DFT results

With LAK, we obtain for Ni2TiIn [Fm-3m, #225] (r2SCAN structure) (remark: the lattice has imaginary phonons at 295 K in one or more functionals) a specific Sharvin conductance, (001) plane of 0.641 ×10¹⁵ S/m², a specific Sharvin conductance, (110) plane of 0.716 ×10¹⁵ S/m² and a specific Sharvin conductance, (111) plane of 0.764 ×10¹⁵ S/m².

With r2SCAN + spin-orbit coupling, we obtain for La2RhSi3 [P6/mmm] (r2SCAN structure) a specific Sharvin conductance, (0001) plane of 0.260 ×10¹⁵ S/m², a specific Sharvin conductance, (10-10) plane of 0.210 ×10¹⁵ S/m², a specific Sharvin conductance, (11-20) plane of 0.214 ×10¹⁵ S/m² and a specific Sharvin conductance, (10-11) plane of 0.259 ×10¹⁵ S/m².

With r2SCAN + spin-orbit coupling, we obtain for Nb2B3 [Cmcm, #63] (remark: not checked against measurements) a specific Sharvin conductance, (111) plane of 0.727 ×10¹⁵ S/m² and a ballistic conductance per area, mean over all planes of 0.691 ×10¹⁵ S/m².

Calculations on BaIrIn4 [Pmma, #51] (r2SCAN structure, axes b < c < a) with DFT-r2SCAN yield a specific Sharvin conductance, (111) plane of 0.295 ×10¹⁵ S/m².

With RPBE, we obtain for Ta2N [P-3m1, #164] (remark: not checked against measurements) a specific Sharvin conductance, (0001) plane of 0.859 ×10¹⁵ S/m², a specific Sharvin conductance, (10-10) plane of 0.681 ×10¹⁵ S/m², a specific Sharvin conductance, (11-20) plane of 0.679 ×10¹⁵ S/m², a specific Sharvin conductance, (10-11) plane of 0.724 ×10¹⁵ S/m² and a ballistic conductance per area, mean over all planes of 0.733 ×10¹⁵ S/m².

With DFT-r2SCAN, we obtain for MgPd5P [P4/mmm] (remark: not checked against measurements) a specific Sharvin conductance, (001) plane of 0.453 ×10¹⁵ S/m², a specific Sharvin conductance, (100) plane of 0.337 ×10¹⁵ S/m², a specific Sharvin conductance, (110) plane of 0.361 ×10¹⁵ S/m², a specific Sharvin conductance, (101) plane of 0.405 ×10¹⁵ S/m², a specific Sharvin conductance, (111) plane of 0.402 ×10¹⁵ S/m² and a ballistic conductance per area, mean over all planes of 0.410 ×10¹⁵ S/m².

With LAK, we obtain for HfNiSi [Pnma, #62] (r2SCAN structure, axes b < a < c) a specific Sharvin conductance, (111) plane of 0.0652 ×10¹⁵ S/m².

Calculations on LaOs2B2 [Fddd, #70] (r2SCAN structure, axes a < b < c) with LAK yield a specific Sharvin conductance, (111) plane of 0.278 ×10¹⁵ S/m².

Calculations on Mo2CoB2 [Immm] with DFT-r2SCAN (remark: not checked against measurements) yield a specific Sharvin conductance, (111) plane of 0.732 ×10¹⁵ S/m² and a ballistic conductance per area, mean over all planes of 0.715 ×10¹⁵ S/m².

Calculations on Zr2PdH2 [I4/mmm, #139] (r2SCAN structure) with r2SCAN + spin-orbit coupling yield a specific Sharvin conductance, (001) plane of 0.742 ×10¹⁵ S/m², a specific Sharvin conductance, (100) plane of 0.769 ×10¹⁵ S/m², a specific Sharvin conductance, (110) plane of 0.788 ×10¹⁵ S/m², a specific Sharvin conductance, (101) plane of 0.781 ×10¹⁵ S/m² and a specific Sharvin conductance, (111) plane of 0.798 ×10¹⁵ S/m².

Calculations on YNiIn [P-62m] (r2SCAN structure) with DFT-PBEsol yield a specific Sharvin conductance, (0001) plane of 0.626 ×10¹⁵ S/m², a specific Sharvin conductance, (10-10) plane of 0.405 ×10¹⁵ S/m², a specific Sharvin conductance, (11-20) plane of 0.407 ×10¹⁵ S/m² and a specific Sharvin conductance, (10-11) plane of 0.635 ×10¹⁵ S/m².

With DFT-HSE06, we obtain for AuTe2Cl [Cmcm, #63] (r2SCAN structure, axes a < c < b) (remark: without dispersion, so weakly bound layers or chains may lie too far apart; its Fermi surface is small, so slight doping could change this greatly) a specific Sharvin conductance, (111) plane of 0.0183 ×10¹⁵ S/m².